First-principles data

With B2GP-PLYP-D3(BJ)//ωB97X-D3(BJ), we obtain for the gas-phase dissociative electron attachment e⁻ + GaMe2(O2CH) → GaMe(O2CH) + CH3⁻ (remark: not checked against measurements) a thermodynamic threshold energy at 0 K of 3.35 eV.
Calculations on the formation of the IrH⁺/Cl⁻ ion pair in electron collisions with free IrHCl molecules with r2SCAN-D4//ωB97X-D3(BJ) (remark: not checked against measurements) yield a thermodynamic threshold energy at 0 K of 8.74 eV.
Calculations on the gas-phase ion-pair formation e⁻ + GaMeI2 → GaMeI⁺ + I⁻ + e⁻ with r2SCAN-D4//ωB97X-D3(BJ) (remark: not checked against measurements) yield a thermodynamic threshold energy at 0 K of 6.85 eV.
Calculations on the gas-phase dissociative electron attachment e⁻ + Hdmpd → CH3C(CH)CH3⁻ + CH3CCH2 (parent molecule: 2,4-dimethyl-1,3-pentadiene) with B2GP-PLYP-D3(BJ)//ωB97X-D3(BJ) (remark: not checked against measurements) yield a thermodynamic threshold energy at 0 K of 4.03 eV.
With CCSD(T)//ωB97X-D3(BJ), we obtain for the gas-phase dissociative electron attachment e⁻ + SnMe2I2 → SnMe2I + I⁻ (remark: not checked against measurements) a thermodynamic threshold energy at 0 K of -0.15 eV.
With ωB97M-V//ωB97X-D3(BJ), we obtain for the gas-phase dissociative electron attachment e⁻ + GaF3(OMe2) → GaF3⁻ + Me2O (remark: not checked against measurements) a thermodynamic threshold energy at 0 K of -0.56 eV.
Calculations on the gas-phase dissociative electron attachment e⁻ + PH2(OtBu) → PH(OtBu)⁻ + H with B2GP-PLYP-D3(BJ)//ωB97X-D3(BJ) (remark: not checked against measurements) yield a thermodynamic threshold energy at 0 K of 2.44 eV.
Calculations on SiF<sub>2</sub>I⁻ formation by electron attachment to gas-phase SiHF<sub>2</sub>I with loss of a neutral hydrogen atom with ωB97M-V//ωB97X-D3(BJ) (remark: not checked against measurements) yield a thermodynamic threshold energy at 0 K of 0.96 eV.
With r2SCAN-D4//ωB97X-D3(BJ), we obtain for dissociative electron attachment to gas-phase AlCl2(NH2) producing AlCl2⁻ and NH2 (remark: not checked against measurements) a thermodynamic threshold energy at 0 K of 2.24 eV.
With B2GP-PLYP-D3(BJ)//ωB97X-D3(BJ), we obtain for the gas-phase ion-pair formation e⁻ + InMe(NH2)2 → InMe(NH2)⁺ + NH2⁻ + e⁻ (remark: not checked against measurements) a thermodynamic threshold energy at 0 K of 8.66 eV.
With r2SCAN-D4//ωB97X-D3(BJ), we obtain for the production of SH⁻ plus SiCl<sub>3</sub> by dissociative attachment of a free electron to vapor-phase SiCl<sub>3</sub>(SH) (remark: not checked against measurements) a thermodynamic threshold energy at 0 K of 1.41 eV.
Calculations on H-atom loss on electron ionization of gaseous HCOF (products: FCO⁺ + H + 2 e⁻) with CCSD(T)//ωB97X-D3(BJ) (remark: not checked against measurements) yield a thermodynamic threshold energy at 0 K of 13.61 eV.